Calculated properties

At the M08-HX level, Pb$_2$BiInS$_5$ [Cmc2$_1$, orthorhombic] (on the lattice of Ba2BiInS5) shows a theoretical band gap of 4.3 eV.
According to DFT-HSE06, Hf$_3$Co$_6$B$_3$Si$_2$Ge [Fmm2, orthorhombic] (-1.5% biaxial strain in the (001) plane) has a volume of 11 Å³/atom.
According to revTPSS, Al$_3$Ga$_4$N$_4$P$_3$ [Imm2, orthorhombic] (remark: doubtful: it includes the strain energy of another functional's geometry) has a formation energy of -0.4 eV/atom.
At the DFT-r2SCAN level, Ti$_6$C$_3$N$_2$ [C2/m, monoclinic] (-1% biaxial strain in the (010) plane) shows a volume of 11 Å³/atom.
According to DFT-r2SCAN, CdZnTiSe$_4$ [I$\bar{4}$, tetragonal] has a lattice constant a of 5.799 Å, a lattice constant c of 11.14 Å, a density of 4.802 g/cm³ and a mean distance to the nearest neighbour of 2.448 Å.
At the DFT-PBEsol level, In$_6$AlGaP$_8$ [Amm2, orthorhombic] shows a volume of 24 Å³/atom.
At the DFT-r2SCAN level, Sc$_3$Ni$_2$Cu [P$\bar{3}$m1, trigonal] (-2.4% biaxial strain in the (0001) plane) shows a strain normal to the (0001) plane of 2.352 %.
According to MS2, ordered Sr$_{0.8}$Ba$_{0.2}$S [I4/mmm, tetragonal] has a mean electron effective mass of 0.45 m_e.
At the DFT-PBEsol level, Ga3Al3Sb2PAs3 [Cm] (+3% uniaxial strain along [100]) shows a theoretical smallest direct gap of 0.862 eV.
At the PET-MAD-S 1.6 (machine-learned potential) level, HfTaV$_2$C$_4$ [C2/m, monoclinic] (+1.5% uniaxial strain along [100]) shows a volume of 10 Å³/atom.
According to DFT-HSE06, Ba$_2$Cu$_2$Cd$_2$O$_5$ [C2/m, monoclinic] has a mean distance from the O site to its first shell of neighbours of 2.153 Å.
According to DFT-r2SCAN, Ra$_2$SrAl$_2$As$_4$ [C2/m, monoclinic] has a formation energy of -1.1 eV/atom.
According to DFT-PBEsol, ordered TaW$_{0.2}$Mo$_{0.8}$ [P4/mmm, tetragonal] has a lowest optical phonon at the zone centre (negative if imaginary) of 44.77 cm⁻¹.
At the SevenNet-0 (machine-learned potential) level, Ti$_3$Co$_2$NiSi$_3$ [Cm, monoclinic] (+0.75% biaxial strain in the (001) plane) shows a volume of 15 Å³/atom.
According to DFT-r2SCAN, Nb$_6$Mg$_3$Ag [Amm2, orthorhombic] (on the lattice of Nb6AgHg3) has a mean distance to the nearest neighbour of 2.833 Å and a mean distance from the Mg site to its 14 nearest neighbours of 3.146 Å.
At the EV93 level, CuAlSnSe$_4$ [Imma, orthorhombic] (remark: doubtful) shows a hole mass (harmonic mean over directions) of 0.607 m_e.
At the optB88-vdW level, Hf2Ni4ZnAl [P-3m1] shows a formation energy of -0.6 eV/atom.
According to LAK, Cu2CdSiO2Te2 [C2] has a hole mass (harmonic mean over directions) of 0.859 m_e.
According to DFT-PBEsol, Co$_2$Ag$_3$Ir$_3$ [Amm2, orthorhombic] has a density of states within about 0.2 eV of the Fermi level of 1.202 states/eV per atom, a spin polarisation near the Fermi level of -14.58 % and a largest spin moment on one atom of 1.328 μB.
According to DFT-r2SCAN, trippkeite (CuAs$_2$O$_4$) has a theoretical band gap of 1.6 eV.
At the DFT-r2SCAN level, Cu$_7$Ag [P$\bar{6}$m2, hexagonal] (+0.75% biaxial strain in the (10-10) plane) shows a volume of 12 Å³/atom.
According to r2SCAN+rVV10, SnP$_4$S$_7$ [P$\bar{3}$m1, trigonal] has a density of states within about 0.4 eV of the Fermi level of 0.244 states/eV per atom.
At the DFT-PBEsol level, MnCoPd$_2$Ni$_8$ [P$\bar{1}$, triclinic] shows a net magnetic moment of 0.9 μB/atom.
At the DFT-r2SCAN level, kesterite copper zinc germanium sulfide [No. 82] (-3% uniaxial strain along [110], other dimensions held) shows a mean distance to the nearest neighbour of 2.251 Å, a shortest distance from Cu to its first shell of neighbours of 2.257 Å and a longest distance from Cu to its first shell of neighbours of 2.282 Å.